hexagonal GaAlTa6P in P-6, No. 174; r2SCAN+D3(BJ); theoretical band gap E_g: 0.00 eV
cubic Mo3Ti in Fm-3m, No. 225, +3% (111) biaxial strain; HSE06; theoretical band gap E_g: 0.00 eV
tetragonal SnZrPb2O6 in P4/mmm, No. 123; HSE06; theoretical band gap E_g: 3.59 eV
trigonal PbTiC2 in P3m1, No. 156, fixed GePbC2 cell; rev-vdW-DF2; theoretical band gap E_g: 0.00 eV
hexagonal ScP in P6_3/mmc, No. 194, wurtzite input cell; HSE12s; theoretical band gap E_g: 0.00 eV [lab value: ScP (Fm-3m): band gap = 1.1 eV]
orthorhombic Hf2PbSrO6 in Imm2, No. 44; MN15-L; theoretical band gap E_g: 4.16 eV
triclinic C4H8N10O8 in P-1, No. 2, -3% (001) biaxial strain; HSE06+D3(BJ); theoretical band gap E_g: 3.71 eV
Sn2ZrPbO6 in P4mm, at 7.5 GPa; HSE06; theoretical band gap E_g: 2.74 eV